DFT results

r²SCAN predicts that the 193Ir Mössbauer spectrum of IrPt2Zn4 (Cmmm) has an isomeric shift of iridium referred to Ir metal of -0.80 mm/s.